First-principles data

harmonic transition-state theory on optB88-vdW//rev-vdW-DF2 run on reaction Rh(EtCp)(cod)* → Rh(EtCp)* + cod* on Rh(211) precovered with 7.9 O per nm², 1.78 nm² cell, cod: 1,5-cyclooctadiene (remark: the same calculation in rev-vdW-DF2 missed its lab check on clean surfaces' barriers; the layer rearranges into a higher form than its reference, and a lower one may exist; DFT didn't follow the whole path; may be too fast, as any rise to the separated fragments isn't counted) finished: decadic logarithm of the forward rate coefficient in s⁻¹ at 200 °C = -2.8, decadic logarithm of the forward rate coefficient in s⁻¹ at 300 °C = 0.2, decadic logarithm of the forward rate coefficient in s⁻¹ at 400 °C = 2.3, log10 of the reactive sticking coefficient at 300 °C, neglecting site blocking by the layer = -2.6